Computed values

formula & case & method & remark & result \\
\hline
M-phase (P21/c) ZrO$_2$ (100) film with 5 layers of metal ions and vacuum on both sides & bare & one-shot HSE06 on r2SCAN+rVV10 orbitals and geometries & not checked against measurements & surface energy σ (mean of both faces) 1.9 J/m2; energy above the bulk monoclinic (P21/c) polymorph 640.3 meV per cation \\
vacuum-separated Hf$_{0.5}$Zr$_{0.5}$O$_2$ (110) slab containing 8 cation planes and constructed from the non-centrosymmetric orthorhombic structure (space group Pca2_1) & polar axis c, Hf and Zr in alternate planes, with 1 NH3 taken up on each face per 37 Å² cell & PBEsol on r2SCAN+rVV10 geometries & not checked against measurements & surface energy σ (mean of both faces, relative to the crystal and free NH3 at 0 K) 1.0 J/m2; ΔE vs. bulk m-phase (P21/c) and free NH$_3$ at 0 K 337.3 meV per cation; polymorph energy of the bulk from which the slab was cut, measured from the monoclinic (P21/c) bulk 55.8 meV per cation; mean NH$_3$ uptake energy per molecule, relative to the adsorbate-free film (negative if downhill) -1.404 eV \\
antipolar o-HfO$_2$ (100) film (Pbca, freestanding, 6 cation layers thick) & indexed on a 10.0 × 5.2 × 5.0 Å cell, with 2 HF taken up on each face per 26 Å² cell & LDA on r2SCAN+rVV10 geometries & not checked against measurements & surface energy σ (mean of both faces, relative to the crystal and free HF at 0 K) -1.0 J/m2; ΔE vs. bulk m-phase (P21/c) and free HF at 0 K -254.6 meV per cation; polymorph energy of the bulk from which the slab was cut, measured from the monoclinic (P21/c) bulk 28.9 meV per cation; mean HF uptake energy per molecule, relative to the adsorbate-free film (negative if downhill) -2.630 eV \\
wurtzite AlN (11$\bar{2}$0) slab model (space group P63mc, 3 cation layers, no substrate) & bare & r2SCAN on r2SCAN+rVV10 geometries & not checked against measurements & surface energy σ (mean of both faces) 2.6 J/m2; ΔE vs. bulk WZ (P63mc) 1461.0 meV per cation; vacuum-level difference ΔE$_{vac}$ between the two sides (absolute value) 0.00 eV \\
unsupported (110) nanosheet of 10 cation layers taken from cubic rock-salt MgO (Fm-3m) & 2×2 cell, with 1 × (O replaced by 2 F) on each face per 50 Å² cell & PBEsol on r2SCAN+rVV10 geometries & not checked against measurements & surface energy σ (mean of both faces, relative to the crystal and free HF and H2O at 0 K) 1.3 J/m2; energy relative to the bulk rock salt (Fm-3m) phase and free HF and H2O at 0 K 198.2 meV per cation; formation energy of the F-substituted slab from the clean slab and HF with loss of H$_2$O, per O replaced by 2 F (negative if favourable) -3.354 eV; vacuum-level difference ΔE$_{vac}$ between the two sides (absolute value) 0.00 eV \\